DFT results

rhombohedral intermetallic Ba$_{2}$Ni$_{2}$Ir [R$\bar{3}$m]
functional: r2SCAN+rVV10
single-crystal elastic constant C11: 131 GPa
single-crystal elastic constant C12: 50.2 GPa
single-crystal elastic constant C13: 2.5 GPa
single-crystal elastic constant C33: 36.2 GPa
single-crystal elastic constant C44: -0.1 GPa
single-crystal elastic constant C14: -0.1 GPa

orthorhombic intermetallic Sc$_{2}$Ir$_{3}$Al [Cmmm]
functional: r²SCAN
average Bader volume of Sc: 9.0 Å³
average Bader volume of Ir: 23.2 Å³
average Bader volume of Al: 5.3 Å³

monoclinic magnesium chromium oxide Mg$_{2}$Cr$_{2}$O$_{7}$ [C2/m]
functional: r2SCAN+U
heat of formation: -2.3 eV/atom

MnPu2N2Te2 [C2/m]
functional: r²SCAN
magnetization: 1.06 T
electron spin polarisation at ε$_{F}$: 100 %

tetragonal intermetallic Ta$_{3}$Nb$_{2}$Fe$_{2}$ [I4/mmm]
functional: r²SCAN
ε′(633 nm): -4.3
imaginary part of the dielectric constant at a wavelength of 633 nm: 30

tetragonal Ge1 Hf1 S1 [P4/nmm]
functional: r²SCAN
average interband ε₂ between 800 and 2500 nm: 7.7

CsNa2PuI6 [R3]
functional: r2SCAN+rVV10
m$_{e}$* in the ab plane: 44 m0

cubic francium manganese iodide Fr$_{2}$MnI$_{6}$ [Fm$\bar{3}$m]
functional: r2SCAN+U+rVV10
absorption cross section per unit volume of a small sphere in water from 400 to 700 nm: 5.6 μm²/μm³
absorption cross section per unit volume of a small sphere in water from 700 to 1350 nm: 17 μm²/μm³

La2ZnAl7 [P-4m2]
functional: r²SCAN
La 5d PDOS per atom integrated over occupied states: 2.3
DOS-weighted average of E − E$_{F}$ over occupied La 5d states: -2.53 eV
La 4f PDOS per atom integrated over occupied states: 0.2
DOS-weighted average of E − E$_{F}$ over occupied La 4f states: -1.46 eV
Zn 3d PDOS per atom integrated over occupied states: 9.9
DOS-weighted average of E − E$_{F}$ over occupied Zn 3d states: -7.88 eV

LaMg2Rh2 [P4/mbm]
functional: r²SCAN
unscreened Drude plasma frequency ħω_p: 3.93 eV
minimum unscreened plasma energy over polarizations: 3.51 eV
position of the lowest plasmon resonance: 8.57 eV
solar absorptance α$_{s}$ (opaque): 46 %
visible light transmission (VLT) through a 10 nm film: 19 %
energy width ΔE of the hyperbolic window: 0.00 eV

BaH2SiP4O14 [P-1]
functional: r²SCAN
hole mass 16° off [111]: 4.5 m0
hole mass 13° off [11$\bar{1}$]: 7.7 m0
hole mass 15° off [1$\bar{1}$0]: 33 m0

orthorhombic F2 O4 Rb5 Sb1 [Amm2]
functional: r²SCAN
electron effective mass m$_{n}$* (density of states): 0.55 m0
electron effective density of states (Nc) at 300 K: 1e+19 cm^-3
energy distance from the lowest conduction band to the next: 2.07 eV
effective mass (holes): 5.2 m0
DOS effective mass m*$_{DOS}$ (holes): 12 m0
N$_{v}$ at 300 K: 1e+21 cm^-3

orthorhombic platinum indium sulfide PtInS [Pmn2$_{1}$]
functional: r²SCAN
atomic volume: 20 Å³/atom

K2VCl6 [Immm]
functional: r2SCAN+U+rVV10
mean Bader effective charge Q$_{B}$ of K: 0.89 e
mean Bader effective charge Q$_{B}$ of V: 1.95 e
mean Bader effective charge Q$_{B}$ of Cl: -0.62 e

orthorhombic intermetallic YFe$_{2}$Al$_{3}$ [Cmcm]
functional: r²SCAN
atomic volume: 17 Å³/atom

monoclinic Ag2 As3 Se6 [C2/m]
functional: r²SCAN
450 nm reflectance: 61 %
550 nm reflectance: 55 %
633 nm reflectance: 50 %
650 nm reflectance: 49 %

ZnAuF6 [R-3]
functional: r²SCAN
net magnetic moment μ: 0.0 Bohr magnetons per atom

Sr3Ni4Zn4 [I-43m]
functional: r²SCAN
unscreened Drude plasma frequency ħω_p: 3.20 eV
position of the lowest plasmon resonance: 11.14 eV
negative of the ratio of the real to the imaginary part of the permittivity at 633 nm: 0.56
solar absorptance α$_{s}$ (opaque): 39 %
visible light transmission (VLT) through a 10 nm film: 38 %
average interband ε₂ between 800 and 2500 nm: 34

tetragonal intermetallic HfRhIrIn [I$\bar{4}$m2]
functional: r²SCAN
G-modulus: 94.6 GPa
tensile modulus: 246 GPa
Poisson's ratio (μ): 0.30
ρ$_{calc}$: 14.6 g/cm^3
bulk modulus −V(∂P/∂V): 205 GPa
elastic anisotropy (universal index): 0.32

orthorhombic zirconium cobalt nitride Zr$_{2}$CoN [Cmcm]
functional: r²SCAN
atomic volume: 14 Å³/atom

LiLa2PtO6 [P21/c]
functional: r²SCAN
density of states at the Fermi energy including spin-orbit interaction: 0.32 per eV per atom
cohesive energy per atom with spin-orbit coupling (SOC): 5.63 eV/atom

monoclinic As3 La8 Sb3 [C2]
functional: r2SCAN+rVV10
heat of formation: -1.4 eV/atom

triclinic Ge1 K1 Se3 [P$\bar{1}$]
functional: r2SCAN+rVV10
atomic volume: 29 Å³/atom

monoclinic europium yttrium fluoride EuY$_{2}$F$_{8}$ [Cm]
functional: HSE
calculated electronic band gap: 3.9 eV

monoclinic intermetallic Ca$_{2}$Pt$_{2}$Al$_{3}$Sn [Cm]
functional: r²SCAN
Sn 5p PDOS per atom integrated over occupied states: 3.1
DOS-weighted average of E − E$_{F}$ over occupied Sn 5p states: -3.12 eV

rhombohedral rubidium cerium cobalt chloride RbCeCo$_{2}$Cl$_{8}$ [R$\bar{3}$]
functional: r2SCAN+U+rVV10
Rb 4p PDOS per atom integrated over occupied states: 6.0
barycentre of the filled part of the Rb 4p band referenced to the valence band edge E$_{v}$: -10.51 eV
Ce 5d PDOS per atom integrated over occupied states: 1.5
Ce 4f PDOS per atom integrated over occupied states: 1.2
barycentre of the filled part of the Ce 4f band referenced to the valence band edge E$_{v}$: -0.28 eV
Co 3d PDOS per atom integrated over occupied states: 7.2

rhombohedral intermetallic LaPdCuAu [R3m]
functional: r²SCAN
density of states at the Fermi energy including spin-orbit interaction: 0.37 per eV per atom

tetragonal intermetallic BaPdPbSn$_{2}$ [I4mm]
functional: r²SCAN
distance between the nearest palladium and tin atoms: 2.70 angstrom
distance between the nearest palladium and lead atoms: 2.75 angstrom
distance between the nearest barium and lead atoms: 3.65 angstrom

Mn5Al [Cmmm]
functional: r²SCAN
color coordinate L*: 77
a* coordinate in CIELAB color space: 1
b* value: 3
C* (CIELAB color): 3

tetragonal intermetallic Ca$_{6}$AgIn$_{2}$ [P4$_{2}$/mnm]
functional: r²SCAN
absorption cross section per unit volume of a small sphere in water from 400 to 700 nm: 40 μm²/μm³
absorption cross section per unit volume of a small sphere in water from 700 to 1350 nm: 4.4 μm²/μm³

RbAg4Cu3F12 [Im-3]
functional: r2SCAN+U
plasma frequency: 1.19 eV
√⟨v_F²⟩: 1.62 ×10⁵ m/s
product of resistivity and mean free path: 58.0 ×10⁻¹⁶ Ω m²
charge-current spin polarization P$_{j}$: -100 %

Sr3Au2Al9 [Immm]
functional: r²SCAN
ε$_{2}$ at 3 eV excluding the intraband (Drude) term: 14
ε$_{2}$ at 5 eV excluding the intraband (Drude) term: 4.5